DFT results

Compound	Symmetry	System	Method	Remark	Result
beta-trisilicon tetranitride	-	interstitial O atom (O_i), lowest-energy structure taken separately for each charge	r2SCAN	the supercell may bias an open shell's anisotropy; not checked against measurements	formation energy shift per percent of tensile biaxial (001) strain, q = +1, at EF = EV -373 meV/%; rate of change of the formation energy with uniaxial-stress tensile strain along [100], q = +1, Fermi energy at the valence band edge, lowest value over orientations -166 meV/%; max. dE_f/dε over orientations (uniaxial stress ∥ [100], tensile ε > 0, q = +1, EF = E_VBM) -46 meV/%
gas-phase dissociative electron attachment e⁻ + Si(OMe)2(OEt) → Si(OMe)2 + OEt⁻	-	-	PBE0-D3(BJ)//ωB97X-D3(BJ)	not checked against measurements	0 K thermochemical limit for the reaction 1.28 eV
MoO3(ads) on Mo(111)	-	-	r2SCAN+rVV10//rev-vdW-DF2	the same calculation in rev-vdW-DF2 missed its lab check on binding energies	Gibbs adsorption energy within the harmonic approximation at 200 °C and 10 Pa -6.93 eV; Gibbs adsorption energy within the harmonic approximation at 300 °C and 10 Pa -6.64 eV; Gibbs adsorption energy within the harmonic approximation at 400 °C and 10 Pa -6.36 eV
first transition state in the aqueous cleavage of the Si-O bond of Si(OH)3-OB(OH)2 (a cluster model of borosilicate glass) by acid hydrolysis with H3O⁺	-	3 further explicit waters, etchant at 1 mol/L, associative path; at this point: Si-O forms and H transfer	B3LYP-D4/C-PCM	-	r(Si–O_leaving) 1.817 Å; imaginary-mode frequency νi (magnitude) 554 cm-1; silicon–oxygen separation along the forming bond 1.970 Å; angle between the incoming and leaving groups at the reaction center 179 deg
Pd2CaP2	I4/mmm	geometry optimized at the r²SCAN level	PBEsol	-	vF (Fermi-surface average) 6.65 ×10⁵ m/s
reaction RuCp2(g) + [AlH(CH3)2]3(g) → RuAl(s) + 2 Al(CH3)3(g) + 2 CpH(g) + 1/2 H2(g)	-	-	CCSD(T) with measured sublimation enthalpies and rev-vdW-DF2's formation energy of the solid	-	ΔH(298 K) of reaction 0.46 eV
Si-Ti co-doped m-ZrO2 (P21/c), 6.25 cat% Si and 6.25 cat% Ti	-	fully relaxed, single Zr28Si2Ti2O64 SQS	r2SCAN+rVV10	the monoclinic phase is strongly distorted	mean strain-clamped static permittivity, electronic plus ionic 20.7; smallest principal static relative permittivity, strain-clamped 17.2; ε2^S (static, ε1^S ≤ ε2^S ≤ ε3^S, principal values) 21.5; highest principal static relative permittivity at constant strain 23.5
AlSc	Pm-3m	O bound to the Al vacancy, O coordinated by 1 Al and 4 Sc	r2SCAN	-	nearest O–Al separation 1.84 Å; nearest O–Sc separation 2.20 Å; distance from O to the nearest occupied ideal Al lattice site 1.62 Å; separation between the oxygen atom and the closest vacant aluminum lattice site 1.8 Å
Zr(NMe2)4 adsorbed on bare Si(100), with buckled dimers (p(2×2))	-	molecular adsorption, coverage 0.85 nm⁻²	RPBE-D3//r2SCAN+rVV10	the same calculation in r2SCAN+rVV10 missed its lab check	adsorption energy, defined as E(adsorbate/surface) − E(surface) − E(free adsorbate) -3.57 eV
m-hafnium(IV) oxide	-	oxygen divacancy (VO–VO), lowest-energy structure taken separately for each charge	r2SCAN	the pair may not be bound; not checked against measurements	relaxation volume (charge state +4, electron reservoir at the VBM) 5.1 Å³; defect relaxation volume in charge state +4 at EF = E_CBM 8.5 Å³; formation energy shift per percent of tensile biaxial (001) strain, q = +4, at EF = EV 26 meV/%; dE^f/dε under [100] uniaxial tension, charge state +4, EF = EV 74 meV/%
NF3(ads) on surface-fluorinated α-phase Al2O3(0001) with 15.3 bridging F per 100 Å²	-	molecular adsorption, coverage 0.73 nm⁻²	ωB97M-V//r2SCAN+rVV10	not checked against measurements	adsorption energy, defined as E(adsorbate/surface) − E(surface) − E(free adsorbate) -0.16 eV
gas-phase ligand exchange Ir(CH2CHCHCH2)Cp + AlH3 → IrH(CH2CHCHCH2) + AlH2Cp	-	-	transition-state theory with Eckart tunneling on ωB97M-V//ωB97X-D3(BJ)	not checked against measurements; in ωB97M-V at 300 °C it's limited by the products' separation, so only an upper bound; one step's saddle wasn't found in DFT	decadic logarithm of the fraction of reactive collisions in the infinite-pressure limit at 100 °C -20.5; decadic logarithm of the fraction of reactive collisions in the infinite-pressure limit at 200 °C -15.6; decadic logarithm of the fraction of reactive collisions in the infinite-pressure limit at 300 °C -12.5; decadic logarithm of the fraction of reactive collisions in the infinite-pressure limit at 400 °C -10.2
InNa2	C2221	after r2SCAN structural relaxation, unit cell with a < c < b	LAK	its Fermi surface is small, so slight doping could change this greatly	Sharvin conductance per unit area through the (111) plane 0.0342 ×10¹⁵ S/m²
gaseous Sn(NH2)4	-	name: tetraamidotin	ωB97X-D3(BJ)	-	Sn(center)–N(ligand) distance 2.012 Å; narrowest N–Sn–N angle 103 deg; largest ∠N–Sn–N 124 deg
MgO	Fm-3m	La on Mg's site, charge +1, no free-carrier scattering, 1e20 defects/cm³	PBEsol (partly with r2SCAN force constants) + T-matrix and Boltzmann transport	the same calculation in r2SCAN missed its lab check on dopants that give free carriers; the defect's scattering is probably a little low	relative reduction in κph (300 K) 37 %; additional thermal resistivity at 300 K 11 m K/kW
amorphous InGaZnO4 of low density (4.75 g/cm³)	-	O atom (bonded to 1 In and 2 Ga; 2.78 Å from the defect) at interstitial H (charge -1; as a hydroxyl; nearest metals Zn at 2.3 Å, In at 2.6 Å, In at 2.7 Å, In at 2.8 Å and Ga at 2.9 Å)	LAK on r2SCAN geometries	such values missed their lab check; a learned potential made the glass; metals trap two of the electrons, and in HSE06 such forms are almost never as stable as charge +1; includes a lasting rearrangement of the glass	nuclear quadrupole coupling constant C_Q of ¹⁷O 5.17 MHz
polar orthorhombic (Pca21) HfO2 with Lu on 12.5% of the cation sites and Ta on 12.5% of the cation sites	-	stress-free, one quasi-random Hf24Lu4Ta4O64 cell, uniform polarization reversal with the polar and spacer layers swapping roles	LDA	the same calculation in r2SCAN+rVV10 missed its lab check; another path to the same state is lower; real films switch at far lower fields	intrinsic coercive field from the maximum slope of the switching path, forward 18.2 MV/cm; intrinsic coercive field for backward switching, from the steepest slope of the energy path 18.1 MV/cm
the reaction CH2CHC* → CHCHC* + H* on Ru(10-15)	-	-	RPBE//rev-vdW-DF2	-	reaction barrier measured from the adsorbed reactant 0.35 eV
gaseous AlMe(NEtMe)⁻	-	anion of: (ethylmethylamido)(methyl)aluminium	ωB97M-V//ωB97X-D3(BJ)	-	2S+1 (ground state) 1
(101) surface of anatase TiO2, initially clean, following adsorption of 1.7 HBr nm⁻²	-	surface unit cell of 1.16 nm²	r2SCAN+rVV10	-	avg. Bader partial charge prior to modification, surface Ti binding 1 added Br 2.30 e; ⟨q_Bader⟩ after modification, surface Ti coordinated by 1 added Br 2.31 e; mean interatomic distance, prior to modification, along the Ti–O back bonds that stay intact, for surface Ti binding 1 added Br 1.912 Å; mean bond distance from surface Ti carrying 1 added Br to its back-bonded O neighbors, intact bonds, after modification 1.967 Å
an adlayer of CH3 on Si-terminated C49-TiSi2(021) (axes a < c < b)	-	1.36 nm² cell	rev-vdW-DF2	-	work function for an areal density of 0.7 adsorbates per nm² 4.70 eV; mean Bader charge per adsorbate at 0.7 per nm² -0.67 e; work function for an areal density of 3.7 adsorbates per nm² 3.97 eV; mean Bader charge per adsorbate at 3.7 per nm² -0.67 e; work function for an areal density of 5.2 adsorbates per nm² 3.75 eV; mean Bader charge per adsorbate at 5.2 per nm² -0.68 e
Sn substituting for In, with H added, near the a-HfO2/a-In2O3 interface	-	3.0 angstroms inside the In2O3 (amorphous) from interface 1	HISS	one site in one model; includes a wider rearrangement of the stack; not checked against measurements	H binding energy at fixed charge state q = +3 (free-atom reference, positive = bound) 3.63 eV; H binding energy at fixed charge state q = +2 (free-atom reference, positive = bound) 5.61 eV; E_bind of H (isolated-atom reference, positive = stable against loss of the atom), EF at the amorphous In2O3 VBM 6.12 eV; binding energy of H relative to a free H atom (positive if bound), Fermi level at midgap of amorphous In2O3 4.64 eV
amorphous In-Ga oxide (In:Ga = 1:2)	-	O atom (neighbours Ga at 1.97 Å (which has 4 O), Ga at 2.02 Å (5 O), In at 2.17 Å (6 O), Ga at 2.24 Å (4 O); 2.66 Å from the defect) at an O vacancy (charge +1; the missing O was bonded to 3 Ga; nearest metals Ga at 1.6 Å, Ga at 1.9 Å, Ga at 2.2 Å, In at 3.2 Å and Ga at 3.7 Å)	HSE06 on r2SCAN geometries	not checked against measurements; a learned potential made the glass; this form is never the stable one in HSE06	¹⁷O isotropic hyperfine coupling constant -116 MHz; principal ¹⁷O hyperfine coupling constant of smallest magnitude -96.0 MHz; intermediate-magnitude principal component of the oxygen-17 hyperfine interaction -96.0 MHz; largest-magnitude ¹⁷O A-tensor principal component -156 MHz
SiI3CH3 adsorbed on Si-terminated tetragonal WSi2(112)	-	-	detailed balance with unit sticking on optB88-vdW//rev-vdW-DF2	the same calculation in rev-vdW-DF2 missed its lab check on binding energies	log10(kd/s⁻¹) for desorption at 200 °C 8.5; log10(kd/s⁻¹) for desorption at 300 °C 10.0; log10(kd/s⁻¹) for desorption at 400 °C 11.0
the aqueous oxidation of the Si-Si bond of Si(SiH3)2(OH)-SiH3 (a cluster model of silicon) by H2O2	-	no further explicit waters, etchant at 1 mol/L, one-step oxidation	ωB97M-V/C-PCM//B3LYP-D4	this method missed its lab check; a closed shell was kept, though an open one is lower; probably too high, as this functional overestimates saddles with a long O-O bond	effective activation Gibbs energy at 25 °C (maximum rise above the lowest preceding minimum, reactants included) 150.6 kJ/mol; log10 of the per-bond transition state theory rate in s⁻¹ at 25 °C in 1 M etchant -13.6
amorphous In-Ga-Zn oxide (In:Ga:Zn = 2:2:1)	-	O atom (bonded to 2 In and 1 Ga at 1.78 to 2.17 Å), defect-free, quenched sample 7	LAK on r2SCAN geometries	such values missed their lab check; a learned potential made the glass	nuclear quadrupole coupling constant C_Q of ¹⁷O 4.35 MHz
wurtzite GaN	P63mc	Al on Ga's site next to interstitial H, charge -1, Cs symmetry, local vibrational mode: the 2nd highest of 6	r2SCAN	-	kinetic energy distribution (KED) fraction for the H atom in the defect 0.96; angle of the mode eigenvector to the crystallographic c axis at the defect's hydrogen atom 88 deg
4H-carborundum	-	interstitial C (C_i), spin-polarized, total moment 0 μB at charge state +2 and 1 μB at charge state +1	r2SCAN + one-dimensional multiphonon theory with HSE06 coupling	from an extrapolated curve; other routes probably dominate; such values missed their lab check badly, and real capture can be far faster	electron trapping cross-section at 300 K, direct multiphonon mechanism, trap charge +2 before capture 3.7e-22 cm²
aq. reaction producing CH3Cl + Si(OH)4 from H2O + Si(OH)3(CH2Cl)	-	1 mol dm⁻³ in pure water, undissociated forms, no explicit solvent	PBE0-D3(BJ)/SMD//B3LYP-D4	checked against only a few measurements	Gibbs free energy change for the reaction at 25 °C -107.1 kJ/mol
W(110) (clean surface)	-	reaction MoOCl4 → MoOCl3* + Cl* at a full inhibitor layer of trimethoxy(propyl)silane (bound by Si(nPr)(OMe)3 → SiC5H13O2* + CH2O* + ½ H2; 2.0 per nm²), less one molecule per cell,, 1.48 nm² surface unit cell	optB88-vdW//r2SCAN+rVV10	not checked against measurements; an unconfirmed saddle; other bonds change too; the reference layer relaxed to a lower form	apparent barrier (transition state vs. separated reactants) -5.76 eV; activation energy Ea referenced to the adsorbed state 0.13 eV
oxygen interstitial defect in amorphous In-Ga-Zn oxide of metal composition In:Ga:Zn = 1:1:2	-	at a site where it rests at charge 0 as a peroxide ion, with O bonded to Ga at 1.93 Å, In at 2.19 Å, and O bonded to In at 2.07 Å, Zn at 2.20 Å, Fermi level at the conduction band minimum, against ½O2	HISS	a learned potential made the glass; not checked against measurements, and a related check on crystals missed; a single hole may be bound too weakly; one site in one model	formation energy of the defect in the -1 charge state -0.03 eV
amorphous In-Ga-Zn-O (In:Ga:Zn = 10:1:1)	-	Ga atom (neighbours O at 1.89, 1.90, 1.95, 1.95 and 2.04 Å; nearest metal In at 3.26 Å), non-defective cell, melt-quench realization 3	r2SCAN	not checked against measurements; a learned potential made the glass	initial-state ΔBE(Ga 1s) vs. the Ga mean in the defect-free film 0.04 eV